formula	space group	method	result
ScRuSb	Pnma	r²SCAN	formation energy ΔE_cp relative to the most competing phases 51 meV per atom; electronic density of states at the Fermi level N(E_F) 0.21 per eV per atom
rock-salt HfN	-	PBEsol	logarithmic average phonon frequency ω_log 25.7 meV; defect-free London length λ_L 28 nm; ξ_clean 122 nm; superconducting gap anisotropy on the Fermi surface 44 %; λ × mean-squared phonon energy 1095 meV²
BaIr₂C	P4/mmm, tetragonal	anisotropic Eliashberg theory in PBEsol	anisotropic Eliashberg T_c 1.2 K
CsAsOF4	P21/c	HSE06	calculated electronic band gap 6.5 eV